crystal & symmetry & case & functional & remark & result \\
\hline
YZnPO & R-3m, rhombohedral & hole carriers & HSE06+SOC & - & Seebeck coefficient at 600 K (doping 1e+18 per cm³) 600 μV/K; Seebeck coefficient at 600 K (doping 1e+19 per cm³) 402 μV/K; Seebeck coefficient at 600 K (doping 1e+20 per cm³) 209 μV/K; Seebeck coefficient at 600 K (doping 1e+21 per cm³) 45 μV/K \\
Al6Ge5 & R-3c & - & r2SCAN meta-GGA & - & rms displacement along one axis at 0 K (Al) 0.057 Å; rms displacement along one axis at 0 K (Ge) 0.044 Å \\
ordered Cd0.5Zn0.5O & P-4m2, tetragonal & conduction-band electrons & HSE06+SOC & - & Seebeck coefficient at 300 K (doping 1e+18 per cm³) -285 μV/K; Seebeck coefficient at 300 K (doping 1e+19 per cm³) -116 μV/K; Seebeck coefficient at 300 K (doping 1e+20 per cm³) -31 μV/K \\
1T-ZrSe2 & P-3m1 & electrons & HSE06+SOC & - & Seebeck coefficient at 300 K (doping 1e+18 per cm³) -562 μV/K; Seebeck coefficient at 300 K (doping 1e+19 per cm³) -365 μV/K; Seebeck coefficient at 300 K (doping 1e+20 per cm³) -182 μV/K; Seebeck coefficient at 300 K (doping 1e+21 per cm³) -69 μV/K \\
KSbSeS & P-1, triclinic & absolute temperature 300 K & r²SCAN+rVV10 & - & lattice thermal conductivity 1.4 W/(m K); isotopically pure lattice thermal conductivity 1.4 W/(m K); lattice thermal conductivity in 100 nm grains 1.2 W/(m K); lattice thermal diffusivity 1.1 mm²/s; isochoric heat capacity 1.30 MJ/(m³ K); heat capacity weighted anharmonic linewidth percent of frequency 3.9 \\
BaAs2P & C2/m & - & r²SCAN+SOC & The undoped crystal's own electrons and holes change the coefficient by 10 μV/K or more up to 10¹⁸ per cm³ at 600 K and up to 10¹⁹ at 900 K, and the second set's often at heavier doping and lower temperature too. Those values, of which some even have their sign reversed, hang on the gap, and on giving electrons and holes the same relaxation time. r2SCAN usually makes a gap too narrow. HSE06 gives these bands a gap of 0.91 eV & undoped Seebeck coefficient (300 K) -145 μV/K; undoped Seebeck coefficient (600 K) -139 μV/K; undoped Seebeck coefficient (900 K) -165 μV/K \\
1T-tin(IV) selenide & P-3m1, trigonal & - & r²SCAN+rVV10 & - & mean linear thermal expansion at 300 K 11.0 ppm/K; mean linear thermal expansion from 300 to 1000 K 11.2 ppm/K; fully quasi harmonic thermal expansion at 300 K 12.0 ppm/K; mean Gruneisen parameter at 300 K 0.53; thermal pressure at 300 K 0.80 MPa/K; zero point swelling 0.29 % of volume \\
Ca2CdAs2 & Cmc21, orthorhombic & absolute temperature 600 K & r²SCAN+rVV10 & - & lattice thermal conductivity (a) 1.4 W/(m K); lattice thermal conductivity (b) 0.86 W/(m K); lattice thermal conductivity (c) 0.95 W/(m K) \\
SrYAgSeS2 & Cmcm, orthorhombic & conduction-band electrons & r²SCAN+SOC & - & highest power factor over relaxation time (300 K) 5.0 ×10¹⁰ W/(m K² s); highest power factor over relaxation time (600 K) 15 ×10¹⁰ W/(m K² s); highest power factor over relaxation time (900 K) 26 ×10¹⁰ W/(m K² s) \\
Co(CH4N2S)2(SCN)2 & P-1 & - & r²SCAN+rVV10 & - & mean on site force constant (Co) 114 N/m; mean on site force constant (C) 772 N/m; mean on site force constant (N) 789 N/m; mean on site force constant (H) 262 N/m; mean on site force constant (S) 218 N/m \\
Sr2Cu(HSeO3)2(SeO3)2 & P-1 & - & r2SCAN meta-GGA & - & nearest neighbours (H–O) 0.98 Å; nearest neighbours (Se–O) 1.66 Å; nearest neighbours (Cu–O) 1.93 Å; nearest neighbours (Sr–O) 2.56 Å \\
YB & R-3m, rhombohedral & - & r2SCAN meta-GGA & - & plasma energy 4.2 eV; root mean square Fermi speed 0.35 ×10⁶ m/s; states of both spins at Fermi level 0.95 per eV per atom; electron phonon coupling lambda 0.65; transport electron phonon coupling 0.76; phonon energy below which half of the transport coupling lies 19 meV \\
Bi2GeS4 & R-3m, rhombohedral & conduction-band electrons & r²SCAN+SOC & The undoped crystal's own electrons and holes change the coefficient by 10 μV/K or more up to 10¹⁸ per cm³ at 600 K and up to 10¹⁹ at 900 K, and the second set's often at heavier doping and lower temperature too. Those values hang on the gap, and on giving electrons and holes the same relaxation time. r2SCAN usually makes a gap too narrow. HSE06 gives these bands a gap of 0.73 eV & Seebeck coefficient at 600 K (doping 1e+18 per cm³) -297 μV/K; Seebeck coefficient at 600 K (doping 1e+19 per cm³) -275 μV/K; Seebeck coefficient at 600 K (doping 1e+20 per cm³) -114 μV/K \\
BaLaCuSe3 & Cmcm & - & r²SCAN+rVV10 and r²SCAN & - & strongest infrared line 141 cm-1; strongest infrared line's intensity 327 km/mol; total infrared intensity 1200 km/mol; highest polar longitudinal frequency 222 cm-1 \\
LaIn(AsO4)2 & I-4, tetragonal & - & r2SCAN meta-GGA & without LO-TO splitting & highest zone-center phonon 813 cm-1 \\
B4 magnesia & - & absolute temperature 600 K & r2SCAN meta-GGA & - & lattice thermal conductivity within one 100 nm grain (a) 32 W/(m K); lattice thermal conductivity within one 100 nm grain (b) 32 W/(m K); lattice thermal conductivity within one 100 nm grain (c) 44 W/(m K) \\